Calculated properties

[r²SCAN molecular dynamics] initially bare Al(100), then modified (added F: 3.1 per nm²), recoil ejection of AlF from the surface, kick along the outward normal to the group AlF as a whole with ligands that it shared with its neighbours, which has 7 Al-Al and 1 F-Al bonds to the surface and whose Al lies 3.82 Å below the highest atom, 1.27 nm² cell at 0 K, one trajectory after a recoil of 5.907 eV: Al2F4 desorption angle, measured from the normal as it comes clear = 13 deg, parallel kinetic energy E∥ of Al2F4 on clearing the surface = 0.01 eV, kinetic part of the Al2F4 rovibrational energy at escape = 1.31 eV, slab KE as the Al2F4 fragment clears the surface = 0.38 eV, displacement of the most displaced slab atom as the departing Al2F4 clears the surface = 0.26 Å